Calculated properties

bare wurtzite ZnO(10-10), etch step *OH + *OH → *O + H2O(g) (H2O forming from OH and a neighbouring OH; once the site has reacted with 2 HF), 1.34 nm² cell | r2SCAN+rVV10 | O-H distance at the transition state (a bond that the reaction forms) 1.20 Å | O-H distance at the transition state (a bond that the reaction breaks) 1.29 Å | O-Zn distance at the transition state (a bond that the reaction breaks, shortest of 3) 2.04 Å | O-Zn distance at the transition state (a bond that the reaction breaks, longest of 3) 3.03 Å | lower bound on the transition state's imaginary frequency 1102 cm-1